Calculated properties

At the r2SCAN ΔSCF on r2SCAN+rVV10 geometries level, an O atom (in CH2O; bonded to C, and to Si of the surface; accepting an H bond from O) of reacted HCHO (turned into CH3O2 (with OH from the slab, on Si)) on OH-terminated α-quartz SiO2(0001) with 9.7 OH nm⁻² as geminal silanols (surface coverage 0.70 nm⁻²) (remark: its lab check passed, but had no case like this; other products may be lower) shows an O 1s BE (vs. E_vac of the adsorbate-free surface, one-point calibration to experiment) of 538.25 eV, a ΔEB(O 1s) relative to the substrate line of 0.24 eV, an O 1s core-level shift excluding final-state screening, relative to the same line of the substrate of 0.20 eV and a core-hole screening contribution to the O 1s BE shift relative to the substrate signal of 0.04 eV.
At the HSE06 ΔSCF on r2SCAN+rVV10 geometries level, a surface O atom (bonded to Hf, and to Mo of the adsorbate; accepting an H bond from O; level with the adsorbate-free surface's top heavy atom) beside the adsorbed product of the step O-H* + Mo(NtBu)2(NMe2)2 → O-Mo(NtBu)2(NMe2)* + HNMe2 on hydroxylated m-HfO2(-111) with terminal and bridging OH coverages of 2.3 and 2.3 nm⁻² (surface coverage 0.76 nm⁻²) (remark: its lab check passed, but had no case like this; the product may have lower forms) shows an O 1s BE (vs. E_vac of the adsorbate-free surface, one-point calibration to experiment) of 535.15 eV and a ΔEB(O 1s) relative to the substrate line of -0.05 eV.